First-principles data

We ran r²SCAN+rVV10 on KGe30MoTe8Se24 (Cm) and found that its formation energy is -0.16 eV per atom.
We ran r2SCAN on TcSi22O44(PO4) (C2) and found that its formation energy is -2.87 eV per atom.
We ran r2SCAN on TiAl3MgLiSi2O12 (P21) and found that its formation energy is -3.12 eV per atom.
We ran r²SCAN+rVV10 on LiMg2AlTeSe3 (P-3m1) and found that its formation energy is -1.21 eV per atom.
We ran r2SCAN on NiPdIn2 (Fm-3m) and found that its formation energy is -0.31 eV per atom.
When Bi2Au5Sb4 (C2/c) is calculated with r²SCAN+D4, the formation energy is 0.02 eV per atom.
When Ni4V5NbSi2 (Imma) is calculated with r2SCAN, the formation energy is -0.38 eV per atom.
We ran r²SCAN+U on Ba4Mn3PoP8O32 (P-1) and found that its formation energy is -2.58 eV per atom.
When Ce4Sn3 (I-43d) is calculated with r²SCAN+rVV10, the formation energy is -0.78 eV per atom.
When Ti6BaO12 (R-3) is calculated with r2SCAN, the formation energy is -3.30 eV per atom.
When InZrB (R-3m) is calculated with r2SCAN, the formation energy is -0.65 eV per atom.
When GaNiLa (Pnma) is calculated with PBEsol, the formation energy is -0.58 eV per atom.
We ran r2SCAN on Au3Ta8C4 (P-3m1) and found that its formation energy is -0.53 eV per atom.
When Sn3Ba2O8 (C2/m) is calculated with r2SCAN, the formation energy is -2.28 eV per atom.
We ran r2SCAN on RbHfAsS (R3m) and found that its formation energy is -1.31 eV per atom.
When MgCN2 (R-3m) is calculated with r²SCAN+rVV10, the formation energy is -0.79 eV per atom. In the lab, it shows a formation enthalpy of -0.661 eV/atom (298 K).